Calculated properties

formula, symmetry, system, theory, remark, result
α-beryllium oxide, -, "Ga_i migration, path: the lowest for long-range travel within one plane, charge +3", r²SCAN, not checked against measurements, migration barrier at a hydrostatic volume change of -1.5% 2.167 eV; migration barrier at a hydrostatic volume change of +1.5% 2.084 eV; migration barrier at -2% biaxial strain in the (001) plane 2.133 eV; migration barrier at +2% biaxial strain in the (001) plane 2.113 eV; migration barrier at -1% strain under uniaxial stress along [100] in the most favourable orientation 2.123 eV; migration barrier at +1% strain under uniaxial stress along [100] in the most favourable orientation 2.117 eV
CaF2, Fm-3m, "In migration by the interstitial mechanism, path: the lowest for long-range travel, charge +1", r²SCAN, depends on the cell's size; a rival form or path lies close; not checked against measurements, migration barrier at a hydrostatic volume change of -1.5% 1.666 eV; migration barrier at a hydrostatic volume change of +1.5% 1.673 eV; migration barrier at -2% biaxial strain in the (001) plane in the most favourable orientation 1.614 eV; migration barrier at +2% biaxial strain in the (001) plane in the most favourable orientation 1.575 eV; migration barrier at -1% strain under uniaxial stress along [110] in the most favourable orientation 1.577 eV; migration barrier at +1% strain under uniaxial stress along [110] in the most favourable orientation 1.550 eV
cubic yttrium oxide, Ia-3, "In_i migration, path: the lowest for long-range travel, charge +3", r²SCAN, a rival form or path lies close; not checked against measurements, migration barrier at a hydrostatic volume change of -1.5% 1.551 eV; migration barrier at a hydrostatic volume change of +1.5% 1.380 eV; migration barrier at -2% biaxial strain in the (001) plane in the most favourable orientation 1.355 eV; migration barrier at +2% biaxial strain in the (001) plane in the most favourable orientation 0.975 eV; migration barrier at -1% strain under uniaxial stress along [110] in the most favourable orientation 1.397 eV; migration barrier at +1% strain under uniaxial stress along [110] in the most favourable orientation 1.284 eV